First-principles data

elementary step *Al(N(CH₃)₂)2Cl → *Al(N(CH₃)₂)Cl + *N(CH₃)₂ over the Al-terminated RuAl (100) facet by RPBE//rev-vdW-DF2 (remark: this method puts whole depositions too far uphill) → reaction energy with each species adsorbed separately 0.59 eV
amorphous SiO2 of ordinary density, built by bond switching, reaction Si-O + HF → Si-F + H-O of one molecule with one Si-O bond, at one 1.62 Å bond picked for a low transition state, with the attacked Si bonded to 4 O, and the leaving O to 2 Si at an angle of 122° to the bond by rev-vdW-DF2 on r2SCAN+rVV10 geometries (remark: the same calculation in r2SCAN+rVV10 missed its lab check on reaction energies; the glass is a bond-switching model; the attacked bond doesn't fully break) → product-state energy with the free molecule plus empty glass as the zero of energy (negative = more stable) -0.51 eV
OH-terminated amorphous HfO₂ (6.7 OH nm⁻²), reaction [C6H6N]* + Hf(MeCp)2Me2 → Me* + [C6H6N]Hf(MeCp)2Me (Hf(MeCp)2Me2 = dimethylbis(methylcyclopentadienyl)hafnium) at a full inhibitor layer of aniline (bound by aniline + OH* → C6H6N* + H2O; 4.2 per nm²), surface cell area 1.19 nm² by rev-vdW-DF2//r2SCAN+rVV10 (remark: not checked against measurements; one patch of a glass that a learned potential made) → energy of the adsorbed products relative to the separated reactants -0.65 eV, ΔE, separated reactants → separated products 0.42 eV
m-ZrO₂(1̄11) hydroxylated with 4.5 bridging OH nm⁻², reaction C3H9Si* + H2O → C3H10OSi + H* at a full inhibitor layer of (dimethylamino)trimethylsilane (bound by SiMe3(NMe2) + H* → SiC3H9* + C2H7N; 3.0 per nm²), surface cell area 1.33 nm² by r2SCAN+rVV10 (remark: this method missed its lab check on layers' densities and losses) → energy of the adsorbed products relative to the separated reactants -0.31 eV, ΔE, separated reactants → separated products 0.67 eV, desorption energy E_des of the gas-phase product 0.98 eV
the reaction CH3NC(CH3)NCH* → CH3NC(CH3)NC* + H* on Ru(0001) by RPBE//rev-vdW-DF2 (remark: not checked against measurements) → reaction energy with each species adsorbed separately -0.24 eV
SiN:H (amorphous, H content 20 at.%, model Si₄₄N₆₂H₂₆), reaction Si-N + NH3 → Si-NH2 + H-N of one molecule with one Si-N bond, minimum encountered when sampling such bonds by r2SCAN on r2SCAN+rVV10 geometries (remark: the same calculation in r2SCAN+rVV10 missed its lab check on reaction energies; the glass is a bond-switching model; includes a lasting rearrangement of the glass) → product-state energy with the free molecule plus empty glass as the zero of energy (negative = more stable) -0.78 eV
*Al(CH₃O)I₂ → *AlI₂ + *CH₃O on the Al-terminated (110) facet of Al₃Ta by optB88-vdW//rev-vdW-DF2 (remark: this method puts whole depositions too far uphill) → reaction energy with each species adsorbed separately 0.75 eV
N₂H₄(a) → NH₂NH(a) + H(a) on the Rh(111) surface with a preadsorbed chlorine density of 6.0 atoms/nm², supercell area of 1.01 nm² by RPBE//rev-vdW-DF2 (remark: not checked against measurements) → reaction energy with each species adsorbed separately 0.34 eV
the reaction SiH3N(CH3)2* → SiH2N(CH3)2* + H* on Si-terminated C54-TiSi2(111) by rev-vdW-DF2 (remark: not checked against measurements) → reaction energy with each species adsorbed separately -0.50 eV
H/Si(001)-(2×1) with one Ge atom at the nearest like surface site not directly bonded to the active site, reaction H* + H* → H2(g) (recombinative desorption) at neighbouring atoms of two dimers in one row (Si-H and Si-H), 2.36 nm² supercell by rev-vdW-DF2//r2SCAN+rVV10 (remark: not checked against measurements) → reaction energy with products at infinite separation 2.24 eV, energy change of reaction up to the adsorbed products 2.16 eV, desorption energy E_des (gaseous product) 0.08 eV
CHNH₂(ads) → CNH₂(ads) + H(ads) on HfN(100) with mixed Hf/N termination by optB88-vdW//rev-vdW-DF2 (remark: not checked against measurements; the program warned about an electronic state) → reaction energy with each species adsorbed separately 0.42 eV
reaction SiF* + H* → HF* + Si* on Si-terminated NbSi₂(101̄2) by rev-vdW-DF2 (remark: not checked against measurements) → reaction energy with each species adsorbed separately 1.80 eV
reaction AlH2(MeCp)* → AlH2* + (MeCp)* on Al/Sc-terminated Al3Sc(111) by RPBE//rev-vdW-DF2 (remark: this method puts whole depositions too far uphill) → reaction energy with each species adsorbed separately -0.47 eV
H loss from Si₃H₈* to give SiH₃SiH₂SiH₂* and H* on the Si-terminated (101̄1) facet of hexagonal-phase MoSi₂ by optB88-vdW//rev-vdW-DF2 (remark: not checked against measurements; a bond is so stretched that an adsorbate may be little more than its pieces) → reaction energy with each species adsorbed separately -0.97 eV
the reaction SiCl2N(C(CH3)(NCH(CH3)2))(CH(CH3)2)* → SiClN(C(CH3)(NCH(CH3)2))(CH(CH3)2)* + Cl* on Si-terminated CoSi2(111) by rev-vdW-DF2 (remark: not checked against measurements) → reaction energy with each species adsorbed separately 0.03 eV
surface step CHCHCHCHCHC(ads) → CHCCHCHCHC(ads) + H(ads) on CsCl-structured RuSi(110) with mixed Ru/Si termination by rev-vdW-DF2 (remark: not checked against measurements) → reaction energy with each species adsorbed separately 0.11 eV
elementary step NH₃* + O* ⟶ NH₂* + OH* on O-precovered Ir(111) at 7.8 O per nm², supercell area of 1.03 nm² by r2SCAN+rVV10//rev-vdW-DF2 (remark: not checked against measurements) → reaction energy with each species adsorbed separately 0.85 eV
the reaction CH2NCH2CH2N* → CHNCH2CH2N* + H* on Al/Ni-terminated NiAl(110) by r2SCAN+rVV10//rev-vdW-DF2 (remark: not checked against measurements) → reaction energy with each species adsorbed separately -0.14 eV
decomposition of surface-bound CHNH₂ to surface-bound CNH₂ and hydrogen adatom on Cu(111) by optB88-vdW//rev-vdW-DF2 (remark: not checked against measurements) → reaction energy with each species adsorbed separately 0.20 eV
Al(C₂H₅)₂* + CuI* → Al(C₂H₅)₂I* + Cu* on θ-CuAl₂(001) (Al termination) by rev-vdW-DF2 (remark: this method puts whole depositions too far uphill; the surface itself rearranges) → reaction energy with each species adsorbed separately 0.03 eV
the reaction SiCl* + H* → HCl* + Si* on Si-terminated tetragonal WSi2(112) by optB88-vdW//rev-vdW-DF2 (remark: not checked against measurements) → reaction energy with each species adsorbed separately 1.37 eV
the reaction CCCHCHCC* → CCHCHCC* + C* on Mo(111) by rev-vdW-DF2 (remark: not checked against measurements) → reaction energy with each species adsorbed separately 0.62 eV
hydroxylated rutile-phase SnO₂(110) bearing 4.7 terminal and 4.7 bridging OH groups per nm², reaction O-H* + O-GaMe2* → (O)2GaMe* + CH4 (later ligand exchange; following O-H* + GaMe3 → O-GaMe2* + CH4; the grafted Ga is bonded to one O and one OH of the surface), 1.29 nm² supercell by ωB97M-V//r2SCAN+rVV10 (remark: not checked against measurements; other bonds change too; sensitive to the slab's thickness) → reaction energy with products at infinite separation 0.79 eV, energy change of reaction up to the adsorbed products 0.72 eV, desorption energy E_des (gaseous product) 0.07 eV
otherwise H-covered Si(001)-2×1 with rebonded SB steps, reaction SnCl4(g) → SnCl3* + Cl* (dissociative adsorption) at two neighbouring rebonded atoms at a step's foot (bare Si and bare Si), 4.73 nm² cell by RPBE//r2SCAN+rVV10 (remark: not checked against measurements) → E(product) − E(separated reactants) -2.56 eV